Computed values

* c-boron nitride, Si incorporated on the B sublattice next to a vacant N site, charge +1, spin 1/2, about Cs symmetry, nucleus: B with 4 N at 1.55 to 1.56 Å, 2.47 Å from the atom with the most spin, mean of 2 alike: HSE06 (remark: in a test radical the isotropic part was over 25% off the all-electron value) isotropic hyperfine parameter a for ¹¹B 11.4 MHz, ¹¹B anisotropic hyperfine constant b (A∥ = a + 2b) 1.76 MHz